DFT results

We ran r2SCAN+rVV10 with HSE06 band edges on Fe on Mg's site in MgCd4Te5 (I-4m2) and found that its E(+/0) - E_VBM is 0.50 eV, its E_CBM - E(+/0) is 1.36 eV, its E(0/-) - E_VBM is 1.79 eV and its E_CBM - E(0/-) is 0.07 eV.

When β-CoB4O7 (110) (BO-terminated, with 3 O beneath) is calculated with r2SCAN+U, the surface LUMO depth below the bulk conduction band minimum is 0.79 eV and the directionally averaged tensile surface stress is 1.4 N/m.

When Ti2PoSe6 (C2/m) is calculated with r2SCAN+rVV10, the energy above the convex hull is 28 meV per atom, the cohesive energy per atom is 4.03 eV/atom, the density ρ is 5.67 g/cm^3 and the E_form (SOC) is -0.823 eV/atom.

We ran r²SCAN on a hole trapped by its own lattice distortion in rubidium terbium yttrium oxide (Rb2TbYO4) (No. 164) and found that its self-trapping energy is 0.50 eV, its trap level above the valence band edge is 1.42 eV and its lattice distortion energy is 0.92 eV.

When an O_N center in Si2(CN2)N2 (No. 41) (8b position, fractional coordinates 0.03, 0.09, 0.06, equilibrated with the material's decomposition products) is calculated with r2SCAN with HSE06 band edges, the formation energy in the +1 charge state with the Fermi level at the valence band maximum is 0.11 eV, the formation energy in the 0 charge state with the Fermi level at the valence band maximum is 2.79 eV and the formation energy in the -1 charge state with the Fermi level at the valence band maximum is 6.61 eV.

We ran r2SCAN+rVV10 with HSE06 band edges on a Cd_Mg center in ordered Mg0.2Cd0.8S (No. 160) (in the growth regime where the defect forms most readily) (remark: Its formation energy is below zero at every Fermi level, so either the crystal takes up this defect in bulk, or a competing phase that would limit it isn't listed) and found that its formation energy in the +2 charge state with the Fermi level at the valence band maximum is 0.60 eV and its formation energy in the 0 charge state with the Fermi level at the valence band maximum is -0.11 eV.

When a (110) slab of sodium indium tungsten oxide (NaInW2O8) (No. 13) (terminated by a half layer of O, with a half layer of O, WO, In, a half layer of O and 2 O beneath) is calculated with r²SCAN, the O surface-atom displacement along the outward normal, referenced to the slab center is 0.04 angstrom.

We ran r²SCAN on Ba3Si6O9N4 (P3) and found that its average volume per atom is 14.1 Å³ per atom.